Computed values

Formula  Case  Theory  Remark  Result
GeH4/GaN(0001) with NH2 and NH3 on the top-layer Ga atoms in a 3:1 ratio  molecular adsorbate, areal density 0.95 nm⁻²  rev-vdW-DF2//r2SCAN+rVV10  not checked against measurements; the slab has an unscreened polarization field  adsorption energy E_ads (negative = exothermic) -0.18 eV
SiH3CH3 adsorbed on Si-terminated CoSi2(111) precovered with 9.9 Cl per nm²  A = 1.12 nm²  RPBE//rev-vdW-DF2  the same calculation in rev-vdW-DF2 missed its lab check on clean surfaces; the surface itself rearranges; the layer has a lower arrangement that the search missed; may include a further rebuilding of the surface  E_ads (negative if bound) 0.11 eV; ΔΔE_ads vs. clean surface (positive = weaker binding) -0.02 eV
CH2CHCH2-precovered Ru(0001) (2.9 CH2CHCH2 per nm²) with adsorbed N2O  A = 1.02 nm²  RPBE//rev-vdW-DF2  the same calculation in rev-vdW-DF2 missed its lab check on clean surfaces  E_ads (negative if bound) -0.26 eV
N2H4 adsorbate on Ir(211) predosed with 1.6 hfac per square nanometre  1.82 nm² cell, hfac: hexafluoroacetylacetonate  r2SCAN+rVV10//rev-vdW-DF2  the same calculation in rev-vdW-DF2 missed its lab check on clean surfaces  E_ads (negative if bound) -3.03 eV
RuCp2 adsorbed on hydroxylated MgO(111), with 13.1 bridging OH per nm²  coverage 1.09 per nm², intact  ωB97M-V//r2SCAN+rVV10  not checked against measurements  adsorption energy E_ads (negative = exothermic) -0.68 eV
atomic Cl adsorbed on Al/Co-terminated CoAl(110) precovered with 7.7 Cl per nm²  0.91 nm² cell  r2SCAN+rVV10//rev-vdW-DF2  the same calculation in rev-vdW-DF2 missed its lab check on clean surfaces; the slab's lower magnetic state isn't used  E_ads (negative if bound) -3.18 eV; ΔΔE_ads vs. clean surface (positive = weaker binding) 0.81 eV
MoF6 on clean monoclinic HfO2(001)  molecular adsorbate, areal density 0.95 nm⁻²  ωB97M-V//r2SCAN+rVV10  not checked against measurements; partly dissociated, with a bond stretched by over 18%; the surface is metastable, as it has a lower form; at best metastable, as a reacted form is lower in r2SCAN+rVV10; a bond of the surface opens  adsorption energy E_ads (negative = exothermic) -3.19 eV
RhF5 adsorbed on Si-terminated MnP-structured RhSi(011) (b < a < c) precovered with 7.6 F nm⁻²  A = 1.58 nm²  optB88-vdW//rev-vdW-DF2  the same calculation in rev-vdW-DF2 missed its lab check on clean surfaces; the surface itself rearranges; the layer rearranges into a higher form than its reference, and a lower one may exist; an adsorbed state may be short-lived; the search may have missed a lower arrangement of the layer  E_ads (negative if bound) -4.45 eV; ΔΔE_ads vs. clean surface (positive = weaker binding) 2.52 eV
Zr(CH3O)(MeCp)2(CH3) adsorbed on Al-terminated D023-ZrAl3(110)  -  RPBE//rev-vdW-DF2  the same calculation in rev-vdW-DF2 missed its lab check  E_ads (negative if bound) 0.22 eV; E_form using solid Zr and CH4, H2O and H2 gases as references 13.77 eV
SiHCl3 adsorbed on Si-terminated Mo3Si(110) precovered with 8.9 C per nm²  A = 1.35 nm²  rev-vdW-DF2  this method missed its lab check on clean surfaces; the surface itself rearranges; may include a further rebuilding of the surface  E_ads (negative if bound) -0.48 eV
CH3CH2OH on Cl/Mo(110) at an Cl precoverage of 8.0 atoms/nm²  A = 1.12 nm²  rev-vdW-DF2  this method missed its lab check on clean surfaces  E_ads (negative if bound) -0.59 eV; ΔΔE_ads vs. clean surface (positive = weaker binding) 0.33 eV
WCl5 bound to hydroxylated bixbyite-phase Y2O3(111), areal density of bridging OH 3.1/nm²  molecular adsorbate, areal density 0.52 nm⁻²  HSE06-D3//r2SCAN+rVV10  not checked against measurements; at best metastable, as a reacted form is lower in r2SCAN+rVV10; a bond of the surface opens  adsorption energy E_ads (negative = exothermic) -4.45 eV
Rh(acac)(cod) adsorbed on Rh(111) precovered with 23.5 B per nm²  1.57 nm² cell, acac: acetylacetonate, cod: 1,5-cyclooctadiene  optB88-vdW//rev-vdW-DF2  the same calculation in rev-vdW-DF2 missed its lab check on clean surfaces; the surface itself rearranges; an adsorbed state may be short-lived; the layer has a lower arrangement that the search missed; the search may have missed a lower arrangement of the layer  E_ads (negative if bound) -2.74 eV
2,4-pentanedione (enol form) adsorbed on the bare (100) surface of NiO  molecular adsorbate, areal density 0.73 nm⁻²  rev-vdW-DF2//r2SCAN+rVV10  not checked against measurements; no Hubbard U  adsorption energy E_ads (negative = exothermic) -1.01 eV
Ni(CO)4 on CO-covered, Si-terminated NiSi2(111) (CO coverage 5.2 nm⁻²)  A = 1.15 nm²  r2SCAN+rVV10//rev-vdW-DF2  the same calculation in rev-vdW-DF2 missed its lab check on clean surfaces  E_ads (negative if bound) -0.59 eV; ΔΔE_ads vs. clean surface (positive = weaker binding) -0.16 eV
TiCp(NMe2)3 adsorbed on bare C54-TiSi2(001)  molecular adsorbate, areal density 0.64 nm⁻²  rev-vdW-DF2  not checked against measurements; partly dissociated, with a bond stretched by over 18%; the thin slab distorts; the surface is metastable, as it has a lower form; at best metastable, as a reacted form is lower in r2SCAN+rVV10; a bond of the surface opens  adsorption energy E_ads (negative = exothermic) -1.63 eV